Formula, Case, Functional, Remark, "Isotropic Si-29 hyperfine coupling constant of the atom with the largest spin density, charge state -1 [MHz]"
Si monovacancy near the interface between SiO2 and Si(111), "0.7 Å into Si from interface 2, site bonded to 1 O and 3 Si", DFT-HSE06, one site in one model; this method missed its lab check, -365.3